Calculated properties

| compound | case | method | remark | E_a (from the adsorbed state) [eV] | transition state energy E_TS referenced to the free reactants [eV] | backward barrier from the surface-bound products [eV] | overall activation energy (maximum energy rise from any state to any later state, desorption included) [eV] |
|---|---|---|---|---|---|---|---|
| (101)-oriented α-cristobalite SiO2 with 4.9 single surface silanol groups per square nanometer | etch step (*CH2)Si(CH3)3 + HF(g) + H2O(g) → *CH3 + H2O(g) + SiF(CH3)3(g) (HF breaking the last Si-C back bond, with H2O as the proton's relay), 1.63 nm² surface cell | HSE06-D3(BJ)//r2SCAN+rVV10 with a ωB97M-V cluster correction | r2SCAN+rVV10 missed its lab check on barriers | 1.73 | 0.43 | 2.47 | 1.73 |